C2H6 adsorbed on bare CoSi2(111), ending in a Si-Co-Si trilayer, coverage 0.91 per nm², intact by r2SCAN+rVV10 → deformation energy of the surface 0.00 eV, deformation energy of the adsorbate 0.00 eV, interaction energy of the deformed adsorbate and surface -0.20 eV, nonlocal dispersion term of the adsorption energy -0.15 eV